rev-vdW-DF2 run on Al(iPr-amd)(C₂H₅) on the Al-terminated Ni₂Al₃(10-11) surface, iPr-amd: N,N'-diisopropylacetamidinate finished: d_max(C-N) within the adsorbate = 1.57 Å
rev-vdW-DF2 run on Sc(cyclo[CCHCHCHCH])(Me-amd)Cp adsorbed on Sc/Si-terminated ScSi(010) (axes c < a < b), Me-amd: N,N'-dimethylacetamidinate (remark: an adsorbate's ring lies on the surface, and has nearly left its metal) finished: d_max(C-N) within the adsorbate = 1.47 Å, d_max(Sc-C) within the adsorbate = 2.63 Å, longest C-C bond length in the adsorbate = 1.50 Å